First-principles data

Compound, Symmetry, Theory, Energy of mixing from Rb2Li2SiO4 and Cs2Li2SiO4 in the P-1 structure [meV/atom]
Cs3RbLi4Si2O8, P1, PBEsol, -0.545